Computed values

formula	space group	case	functional	electron affinity (EA) [eV]	measured
BaPd2Se4	P21/m	(001) surface, ending in BaSe over Se, from the bulk band edges	r²SCAN+rVV10	2.92	-
Sr2FeSbO6	I4/m	(001) surface, ending in Sr2O2 over FeSbO4, from the bulk band edges	r²SCAN+U	1.36	-
LaYO3	Ibca	(101) surface, ending in YO2 over O, from the bulk band edges	r2SCAN	0.49	-
monoclinic Cu2ZnSiTe2Se2(110) surface	C2	terminated by a half layer of Zn over Te, from the bulk band edges	r2SCAN	3.75	-
monoclinic SrFeTeO6(001) surface	C2	terminated by a half layer of Sr over O, from the bulk band edges	HSE06	2.75	-
rhombohedral MgHgTe2(01-18) surface	R3m	terminated by MgHgTe2 over MgHgTe2, from the bulk band edges	HSE06	4.69	-
orthorhombic perovskite BaPuO3(010) surface	-	terminated by BaO over O, from the bulk band edges	r2SCAN	1.28	-
monoclinic Al4(P2S6)3(201) surface	C2	terminated by 2 S (out of 3 S) over P, 3 S, Al, S (out of 3 S) and P, from the bulk band edges	r²SCAN+rVV10	4.16	-
orthorhombic Sb2Te2S(110) surface	Pnma	terminated by Te over Te, Sb and Sb, from the bulk band edges	r²SCAN+rVV10	4.74	-
rock-salt NiO(110) surface	-	terminated by NiO over NiO, from the bulk band edges	HSE06	1.67	NiO (Fm-3m): electron affinity 1.8 eV (given as conduction band level)
orthorhombic Ag3(NO3)2(N3)	Cmc21	(010) surface plane, terminated by 2 O over Ag, from the bulk band edges	r2SCAN	3.51	-
tetragonal Ba2InO3F(102) surface	P4/nmm	terminated by O over In (out of InO), a half layer of Ba, O, O (out of InO) and F, from the bulk band edges	r2SCAN	0.88	-
monoclinic BaCaGeS4(001) surface	P21/m	terminated by Ba over S, from the bulk band edges	r²SCAN+rVV10	0.78	-
RbBa4Sb3O	I4/mcm	(100) surface, ending in 2 Ba over Sb, from the bulk band edges	HSE06	1.03	-
Zn4MnS5	Cm	(010) surface, ending in Zn4MnS5 over Zn4MnS5, from the bulk band edges	r2SCAN	3.54	-
Ba3B2N4	P212121	(011) surface, ending in half a plane of Ba2N2 over Ba, from the bulk band edges	HSE06	-0.13	-
CsCl-type CsI(211) surface	Pm-3m	terminated by a half layer of CsI over CsI, from the bulk band edges	r²SCAN+rVV10	0.93	CsI (Pm-3m): electron affinity 0.1 eV
cubic CdZn7Se8(210) surface	F-43m	terminated by 2 Se (out of 3 Se) over 4 Zn, from the bulk band edges	r2SCAN	4.77	-
cubic MnV4Se8(111) surface	F-43m	terminated by V over 3 Se, from the bulk band edges	r2SCAN	3.96	-
monoclinic MgSn2F6(001) surface	P21/c	terminated by Sn over F, from the bulk band edges	HSE06	1.92	-
monoclinic C9H4MnN2O4(10-3) surface	P21/c	terminated by O (out of C3ONH) over H (out of COH2), C (out of MnC2ON), CH (out of C2OH), CO (out of C2OH), MnCON (out of MnC2ON), COH (out of COH2), C3ONH, 2 C, C3NH (out of C3ONH) and COH2, from the bulk band edges	r²SCAN+rVV10	3.38	-
rhombohedral ScCrN2(10-11) surface	R-3m	terminated by a half layer of Cr over N, from the bulk band edges	r2SCAN	2.79	-
orthorhombic TlCdBr3(101) surface	Pnma	terminated by Tl over Br, Tl, Br, Br and Cd, from the bulk band edges	r²SCAN+rVV10	2.00	-
CaAl2O4	P21/m	(101) surface, ending in AlO over AlO3, from the bulk band edges	HSE06	-0.20	-
monoclinic C12H8FeN10(001) surface	C2/m	terminated by H over N, from the bulk band edges	r²SCAN+rVV10	3.11	-
beta-NaAlO2(100) surface	-	terminated by O over NaAl, from the bulk band edges	HSE06	1.47	-
cubic Zn3N2(100) surface	-	terminated by a half layer of Zn over a half layer of N, a half layer of N, a half layer of N, a half layer of Zn and 2 Zn, from the bulk band edges	r2SCAN	4.05	-
tetragonal Sr2Ca2P2O(101) surface	I4/mmm	terminated by CaO over Sr, from the bulk band edges	r2SCAN	1.06	-
Cs2LiLuCl6	Fm-3m	(111) surface, ending in half a plane of Li over CsCl3, from the bulk band edges	HSE06	0.69	-
monoclinic InTeS(010) surface	P21/c	terminated by InTe over 2 S, from the bulk band edges	r²SCAN+rVV10	4.75	-
rhombohedral Cd4TeSe3(10-116) surface	R3m	terminated by Cd4TeSe3 over Cd4TeSe3, from the bulk band edges	HSE06	4.69	-
monoclinic CdAl4O7(111) surface	C2/c	terminated by Cd over Al, from the bulk band edges	r2SCAN	4.07	-